First-principles data

At the DFT (PBEsol) level, the band of the Si-O stretch of OH bonded to Si (mixed with the bend of OH bonded to Si; motion of the slab's own bonds; 5 modes per cell) at the reacting site before the step O-H* + Ir(EtCp)(cod) → O-Ir(cod)* + EtCpH (cod = 1,5-cyclooctadiene) on α-cristobalite SiO₂(101) slab bearing 4.9 single silanols (≡Si-OH) per square nanometer of surface (cell area 1.6 nm²) (remark: not checked against measurements; rough, from few k-points) shows an absolute IR intensity A per cell (E ∥ surface, both directions summed) of 610 km/mol.